Ga₅As₄Sb (space group Cm), Te on the As site (site 3 of 4), substituted fraction x = 1/12 | revPBE+D3 (remark: doubtful: it includes the strain energy of another functional's geometry) | substitution energy 0.57 eV
V2AlO4 (space group Imma), Ti substituting for V (6-fold site), 1 in 8 | AM05 (remark: doubtful: it includes the strain energy of another functional's geometry) | substitution energy -1.36 eV
TaNbCN (space group Pm), Zr substituting for Nb (site 3 of 3), 1 in 6 | PBEsol | substitution energy -1.30 eV
Ir-Cu-Al compound IrCuAl₄ (space group I422), Ni on the Ir site, substituted fraction x = 1/4 | MACE-MPA-0 (machine-learned potential) | substitution energy 0.85 eV
HfSn₃O₈ (hafnium tin oxide) (space group C2/m), N on the O site (site 3 of 3), substituted fraction x = 1/16 | SevenNet-0+D3(BJ) (machine-learned potential) | substitution energy 4.47 eV
Si2CGe (space group P3m1), P substituting for C (site 1 of 2), 1 in 8 | LAK (remark: doubtful: it includes the strain energy of another functional's geometry) | substitution energy -0.56 eV
La₄Se₃S (space group Pm-3m), Cl on the S site, substituted fraction x = 1/4 | MACE-MPA-0 (machine-learned potential) | substitution energy 0.83 eV
Au-Sn-In compound AuSn₂In₂ (space group C2), Ag on the Au site (site 1 of 2), substituted fraction x = 1/6 | PBEsol | substitution energy 0.56 eV
Ge (space group P-3m1), P substituting for Ge, under -2% of biaxial strain in the (0001) plane, 1 in 36 | PBEsol (remark: doubtful: it includes the strain energy of another functional's geometry) | substitution energy 0.34 eV
InGaSSe (space group R3m), Sb on the Se site, substituted fraction x = 1/7 | MACE-MPA-0+D3(BJ) (machine-learned potential) | substitution energy 1.66 eV
rhombohedral KNbO₃, Ir on the Nb site, substituted fraction x = 1/9 | PBEsol (remark: doubtful) | substitution energy 7.68 eV
TaNbN₂ (tantalum niobium nitride) (space group Imm2), Zr on the Ta site, substituted fraction x = 1/9 | SevenNet-l3i5 (machine-learned potential) | substitution energy -0.65 eV